Computed values

At the PBE level, Ge3NiPd2PtSi in Pm (remark: doubtful: it includes the strain energy of another functional's geometry) shows a ΔE_mix vs. Pm PtPd2NiGe4 and Pm PtPd2NiSi4 of 4.649 meV atom⁻¹.